| compound | case | method | remark | ¹⁷O quadrupolar coupling constant C_Q [MHz] |
|---|---|---|---|---|
| InGaZnO₄ in the amorphous state | O atom (bonded to 1 In and 3 Zn; 3.88 Å from the defect) at an O vacancy (charge +2; the missing O was bonded to 1 In, 1 Ga and 1 Zn; nearest metals In at 2.2 Å, Ga at 2.4 Å, Zn at 2.7 Å, Zn at 2.8 Å and In at 3.2 Å) | LAK on r2SCAN geometries | such values missed their lab check; a learned potential made the glass | -1.16 |